Simulation summary

Formula; Symmetry; Theory; Remark; Energy of mixing from CrNi3 and CrCo3 in the Pm-3m structure [meV/atom]
Cr2CoNi5; I4/mmm; r2SCAN meta-GGA; doubtful: the cells may be in different spin or electronic states, so their differences needn't come from the stated change; -16.82